At the r2SCAN+rVV10//rev-vdW-DF2 level, *CH2CH2CO → *CHCH2CO + *H over Ir(100) (remark: the same calculation in rev-vdW-DF2 missed its lab check) shows an activation barrier relative to the adsorbed reactant of 0.36 eV.
At the rev-vdW-DF2 level, the reaction BHCl* → BH* + Cl* on Rh(100) (remark: this method missed its lab check) shows an activation barrier relative to the adsorbed reactant of 0.02 eV.
At the rev-vdW-DF2 level, the reaction AlH3(N(CH3)3)* → AlH2(N(CH3)3)* + H* on Mo(110) precovered with 14.3 Al per nm² (1.12 nm² cell) (remark: this method missed its lab check on clean surfaces' barriers) shows an activation barrier relative to the adsorbed reactant of 0.34 eV, an apparent activation energy relative to the gas-phase reactant of -1.36 eV and a difference in gas-referenced transition-state energy between the covered and clean surfaces (covered − clean) of 2.10 eV.